(11-1) Ti5O surface [#15]; r²SCAN; specific surface energy: 2.29 J/m^2